Calculations on HfH(cyclo[CCHCHCHCH]) adsorbed on Hf/N-terminated HfN(100) with rev-vdW-DF2 yield a Hf-H bond length within the adsorbate of 2.01 Å.